Simulation summary

Hf5Zr2N7 (I4/mmm), C atom occupying a N lattice site (site 2 of 4), dopant: C, 14.3% by vdW-DF2 -> density of states within about 0.4 eV of the Fermi energy 0.314 states/eV per atom